According to DFT (LDA), a neutral missing O atom (next to 2 Mg and 4 Zn) in ordered Mg0.25Zn0.75O (I4/mmm, tetragonal) (40-atom cell, from the pure elements) (remark: doubtful: it includes the strain energy of another functional's geometry) has a formation enthalpy of 5.23 eV. At the DFT (r2SCAN) level, the (010) surface of Y2ScAu (Imm2) (12.7 Å film) shows a DOS near E_F (about ±0.2 eV) of 1.317 states/eV per atom. According to PET-OMat-S (machine-learned potential), Cd4ZnS4Te (I-4m2) (remark: without LO-TO splitting) has a highest-frequency Γ mode without LO–TO splitting of 274 1/cm. At the DFT (r2SCAN) level, Hf3ZrP3O (Imma, orthorhombic) shows a DOS near E_F (about ±0.4 eV) of 0.491 states/eV per atom. According to HISS, the (10-10) surface of Co5Pd (P-3m1) (4.4 Å film) (remark: doubtful: it includes the strain energy of another functional's geometry) has a surface energy σ of 1.74 J m-2. According to DFT (r2SCAN), a neutral Sn-on-Cu antisite (site 1 of 3) in AuCuSn2 (P1) (24-atom cell) has an average nearest-neighbor outward relaxation at the defect site of 0.174 Å and a largest host-atom relaxation distance of 0.241 Å. According to r²SCAN+D3(BJ), a 2D form of WSSe (Pmma, orthorhombic) (4 layers) (remark: doubtful) has a CBM effective mass of 0.45 m0. According to r²SCAN+D3(BJ), Mg2LaAu4Zn (R-3m, rhombohedral) has a DOS near E_F (about ±0.2 eV) of 0.453 states/eV per atom.